First-principles data

- ZrMoSi (Pnma), (001) surface, 4.1 Å film: optB88-vdW work function Φ 4.4 eV
- HfNb3V2N6 (P3m1), Zr substituting for Hf, 1 in 4: r²SCAN+SOC average DOS within approximately ±0.4 eV of the Fermi level 0.312 states/eV per atom